Computed values

## bulk ZnSe (F-43m) in which 1.56% of the zinc sites are occupied by gallium (impurity density 3.4×10²⁰ cm⁻³), periodic array of neutral dopants, at the undoped r2SCAN lattice, no spin-orbit coupling
LAK on r2SCAN geometries results
remark: not checked against measurements; its carriers are neither clearly free nor bound
mean energy of the majority-spin Ga s level in the conduction band (above the valence band edge): 2.62 eV
bottom of the majority-spin Ga s level in the conduction band (above the valence band edge): 2.51 eV
top of the majority-spin Ga s level in the conduction band (above the valence band edge): 2.69 eV
filling of the majority-spin Ga s level in the conduction band: 84 %
share on Ga of the majority-spin Ga s level in the conduction band: 33 %